## HfTi2O (100) (space group Cmmm), 6.9 Å thick
r2SCAN+D3(BJ) results
surface energy σ: 2.4 J m⁻²

## SrSeO3 (100) (space group P2_1/m), 8.4 Å thick
DFT-r2SCAN results
surface energy σ: 0.7 J m⁻²

## Mg3Ir2PtIn3 (10-10) (space group P-62m), 13.2 Å thick
DFT-HSE06 results
remark: doubtful: it includes the strain energy of another functional's geometry
surface energy σ: 1.2 J m⁻²

## Ti2Nb (001) (space group I4/mmm), 8.7 Å thick
DFT-HSE06 results
remark: doubtful: it includes the strain energy of another functional's geometry
surface energy σ: 1.6 J m⁻²

## HfZr4Ag (110) (space group P4/mmm), 8.8 Å thick
DFT-HSE06 results
remark: doubtful: it includes the strain energy of another functional's geometry
surface energy σ: 1.7 J m⁻²

## RhAl2 (10-10) (space group P-62m), 18.4 Å thick
DFT-HSE06 results
remark: doubtful: it includes the strain energy of another functional's geometry
surface energy σ: 1.9 J m⁻²

## MgAuP (space group P3m1), (11-20) surface, 10.3 Å film
vdW-DF3-opt1 results
remark: doubtful: it includes the strain energy of another functional's geometry
surface energy σ: 0.8 J m⁻²

## FePt4 (100) (space group I4/m), 12.2 Å thick
DFT-r2SCAN results
surface energy σ: 2.3 J m⁻²

## LaAgOSe (space group P4/nmm), (100) surface, 8.2 Å film
MACE-MPA-0 (machine-learned potential) results
surface energy σ: 0.8 J m⁻²

## La2Cu3Si (10-10) (space group P6_3/mmc), 14.3 Å thick
DFT-HSE06 results
remark: doubtful: it includes the strain energy of another functional's geometry
surface energy σ: 0.9 J m⁻²

## NbNiSi (100) (space group P4/nmm), 5.3 Å thick
MACE-MPA-0 (machine-learned potential) results
surface energy σ: 2.6 J m⁻²

## La2RuSi (11-20) (space group R3m), 8.4 Å thick
DFT-r2SCAN results
surface energy σ: 1.0 J m⁻²

## Mg3Pt7 (100) (space group C2/m), 6.9 Å thick
DFT-r2SCAN results
surface energy σ: 1.5 J m⁻²

## Ti4Ni2P3 (010) (space group Amm2), 5.4 Å thick
r2SCAN+rVV10 results
surface energy σ: 2.6 J m⁻²

## Zr2TiO6 (100) (space group P4_2/mnm), 4.8 Å thick
r2SCAN+D3(BJ)-ATM results
surface energy σ: 1.2 J m⁻²

## SrMgPd2Ga (100) (space group I-4m2), 8.4 Å thick
DFT-HSE06 results
remark: doubtful: it includes the strain energy of another functional's geometry
surface energy σ: 0.9 J m⁻²

## CuZnBi (110) (space group F-43m), 4.4 Å thick
BEEF-vdW results
remark: doubtful: it includes the strain energy of another functional's geometry
surface energy σ: 0.3 J m⁻²

## V3Cr (110) (space group P4/mmm), 8.2 Å thick
SG4 results
remark: doubtful: it includes the strain energy of another functional's geometry
surface energy σ: 2.9 J m⁻²

## Y6C2N (010) (space group C2/m), 3.5 Å thick
sX-LDA results
remark: doubtful: it includes the strain energy of another functional's geometry
surface energy σ: 1.2 J m⁻²

## SrPt2CuGa (100) (space group I-4m2), 6.3 Å thick
SevenNet-0 (machine-learned potential) results
surface energy σ: 0.9 J m⁻²

## Pd5Se4 (010) (space group P2_1/c), 9.2 Å thick
vdW-DF2 results
remark: doubtful: it includes the strain energy of another functional's geometry
surface energy σ: 0.8 J m⁻²

## MgYPdAg (110) (space group F-43m), 7.2 Å thick
DFT-HSE06 results
remark: doubtful: it includes the strain energy of another functional's geometry
surface energy σ: 0.9 J m⁻²

## Hg2Zn3Se4Te (010) (space group R3m), 6.3 Å thick
r2SCAN+D4 results
remark: doubtful: it includes the strain energy of another functional's geometry
surface energy σ: 0.4 J m⁻²

## ZnSb2 (100) (space group P4_32_12), 8.9 Å thick
DFT-HSE06 results
surface energy σ: 0.5 J m⁻²

## TeSe (space group P212121), (010) surface, 16.4 Å film
DFT-PBEsol results
surface energy σ: 0.2 J m⁻²

## VW2Ge3Si3 (110) (space group I4mm), 9.1 Å thick
vdW-DF-cx results
remark: doubtful: it includes the strain energy of another functional's geometry
surface energy σ: 2.4 J m⁻²

## MoSi2-type OsAl2 (101), 8.9 Å thick
DFT-HSE06 results
remark: doubtful: it includes the strain energy of another functional's geometry
surface energy σ: 2.8 J m⁻²

## YPt5Al2 (space group I4/mmm), (100) surface, 10.2 Å film
DFT-r2SCAN results
surface energy σ: 1.8 J m⁻²

## MgZr2Mo (110) (space group P4/mmm), 7.2 Å thick
DFT-PBEsol results
surface energy σ: 1.8 J m⁻²

## ScRuCoP2 (100) (space group I-4m2), 3.8 Å thick
DFT-r2SCAN results
surface energy σ: 1.8 J m⁻²

## RuPtNi3Al5 (110) (space group P4mm), 6.3 Å thick
vdW-DF2 results
remark: doubtful: it includes the strain energy of another functional's geometry
surface energy σ: 1.1 J m⁻²

## ZrIn3 (100) (space group I4/mmm), 8.4 Å thick
DFT-HSE06 results
remark: doubtful: it includes the strain energy of another functional's geometry
surface energy σ: 1.3 J m⁻²